Calculated properties

| formula | symmetry | case | method | remark | result | experiment |
|---|---|---|---|---|---|---|
| tetragonal Sc2Zr2FeRuCo2 | I4mm | +2.4% equibiaxial strain in (001) | DFT (r2SCAN) | - | ε_⊥ (normal to the (001) plane) -1.182 % | - |
| Cd4Zn2S3Se3 | P3m1 | - | DFT (PBEsol) | - | lattice parameter along the a axis 4.087 Å; c 20.28 Å; density 5.172 g cm⁻³; nearest-neighbor distance averaged over all atoms 2.479 Å | - |
| tetragonal V3Cu2 | I4/mmm | - | SevenNet-l3i5 (machine-learned potential) | doubtful: it relaxed to a cell whose proportions differ from the given one's by over 8% | V/N 13 A^3/atom | - |
| tetragonal PdNiIn | P4/nmm | - | SevenNet-l3i5 (machine-learned potential) | - | V/N 16 A^3/atom | - |
| CuCdAlS3 | Cm | -1% biaxial strain in the (001) plane | DSH | - | calculated minimum direct band gap 2.681 eV | - |
| trigonal BTeF | P3m1 | - | HSE06+D3(BJ) | doubtful | electron effective mass 0.35 m_e | - |
| orthorhombic MgGa2PbN4 | Pmm2 | - | DFT (r2SCAN) | doubtful | hole effective mass (harmonic mean over directions) 1.230 m_e | - |
| K2PdF6 | P-3m1 | - | r²SCAN+D3(BJ) | without LO-TO splitting | maximum zone-center phonon frequency (no LO-TO splitting) 595 1/cm | - |
| tetragonal aluminium arsenide (AlAs) | P4/nmm | - | rev-vdW-DF2 | - | frequency of the lowest Γ-point optical mode (negative values denote imaginary frequencies) 104.1 1/cm | - |
| tetragonal Au2AgZn | P4/mmm | - | AM05 | without LO-TO splitting | maximum zone-center phonon frequency (no LO-TO splitting) 178 1/cm | - |
| orthorhombic hafnium monoboride (HfB) | Cmcm | - | DFT-LDA | - | formation enthalpy -0.8 eV atom⁻¹ | HfB (phase not stated): formation enthalpy -47 kcal/mol (298 K) |
| In2Ga3Ge | Pm | - | DFT (PBEsol) | doubtful: the differences between the cells may be largely numerical noise or rounding | highest Γ-point phonon frequency of the simulation cell 147.0 1/cm | - |
| trigonal PtZn2 | P-3m1 | - | hybrid DFT (HSE06) | - | V/N 15 A^3/atom | - |
| Zn5S2SeTe2 | Cm | - | DFT (r2SCAN) | doubtful | hole effective mass (harmonic mean over directions) 0.304 m_e | - |
| rhombohedral MgSc2SiO6 | R-3 | - | MACE-MPA-0 (machine-learned potential) | - | bulk elastic modulus 142 GPa | - |
| rhombohedral magnesium telluride (MgTe) | R3m | - | hybrid DFT (HSE06) | - | calculated band gap 3.3 eV | MgTe (zincblende, F-43m): band gap 3.4 eV (direct, low temperature) |
| orthorhombic W2CuPt | Pmmm | - | DFT (PBEsol) | - | V/N 14 A^3/atom | - |
| Hg2ZnSeTe2 | Imm2 | at 3 GPa | Stillinger-Weber (force field) | without LO-TO splitting | maximum zone-center phonon frequency (no LO-TO splitting) 309 1/cm | - |
| tetragonal LiBGeO4 | I-4 | using the LiBSiO4 cell parameters | LAK | - | calculated band gap 6.0 eV | - |
| monoclinic Bi4SOSe2Cl4 | Cm | ε = +4.5% along [001], all other strain components zero | r²SCAN+D3(BJ)+SOC | - | calculated band gap 1.2 eV | - |
| trigonal NaScSSe | P3m1 | - | WC | - | electron effective mass 1.19 m_e | - |
| chalcopyrite CuAlSe2 | I-42d | +0.75% uniaxial strain along [110] | DFT (PBEsol) | - | calculated band gap 0.9 eV | unstrained CuAlSe2 (I-42d): band gap 2.67 eV (direct) |
| rhombohedral BaRh2Sn | R-3m | ε = +1.5% along [0001], all other strain components zero | PET-OMAD-S (machine-learned potential) | without LO-TO splitting | maximum zone-center phonon frequency (no LO-TO splitting) 218 1/cm | - |
| anti-CdI2-type Ti2O | P-3m1 | +1.5% shear strain between [11-20] and [1-100] | GFN1-xTB (tight binding) | - | frequency of the lowest Γ-point optical mode (negative values denote imaginary frequencies) 155.9 1/cm | - |
| orthorhombic WMnO4 | Cmmm | - | hybrid DFT (HSE06) | - | net magnetic moment μ 0.0 Bohr magnetons per atom | - |
| tetragonal Nb3Si2 | P4/mbm | - | DFT (r2SCAN) | - | lattice parameter along the a axis 6.729 Å; c 3.508 Å; density 7.003 g cm⁻³; nearest-neighbor distance averaged over all atoms 2.537 Å; average distance d_avg from Nb to the 4 nearest atoms 2.644 Å | - |
| VAu4 | I4/mmm | +1.5% biaxial strain in the (001) plane | DFT (r2SCAN) | - | frequency of the lowest Γ-point optical mode (negative values denote imaginary frequencies) 45.76 1/cm | - |
| rhombohedral BaPbTe2 | R-3m | - | DFT (r2SCAN) | - | electron effective mass 0.24 m_e | - |
| rhombohedral TlHF2 | R-3m | +1% uniaxial deformation along [0001] | DD-r²SCANH | - | calculated band gap 6.9 eV | - |
| TiTa2W5 | I4/mmm | - | PET-OMat-S (machine-learned potential) | - | elastic stiffness constant C44 61.24 GPa; ν_VRH 0.371; polycrystalline longitudinal elastic wave velocity v_l 4.425 km s⁻¹; polycrystalline transverse sound velocity 2.002 km s⁻¹; θ_D from elastic constants 263.6 K | - |
| tetragonal Ta3Zr5 | P4/mmm | - | DFT (PBEsol) | - | frequency of the lowest Γ-point optical mode (negative values denote imaginary frequencies) 42.64 1/cm | - |
| cubic Ba2ScZrO6 | Fm-3m | - | hybrid DFT (HSE06) | doubtful: it includes the strain energy of another functional's geometry | formation enthalpy -3.1 eV atom⁻¹ | - |